Crystal & System & Method & Remark & Nuclear quadrupole coupling constant C_Q of ¹⁷O [MHz] & Electric field gradient asymmetry parameter \\
\hline
am-InGaZnO4 & O atom (neighbours Ga at 1.85 Å (which has 4 O), Ga at 1.86 Å (4 O), Zn at 2.00 Å (4 O); 2.83 Å from the defect) at an O vacancy (charge +2; the missing O was bonded to 1 In and 2 Ga; nearest metals In at 2.1 Å, Ga at 2.6 Å, Ga at 2.7 Å, Ga at 2.8 Å and Zn at 3.0 Å) & DFT (r2SCAN) & such values missed their lab check; a learned potential made the glass; includes a lasting rearrangement of the glass & 5.17 & 0.77 \\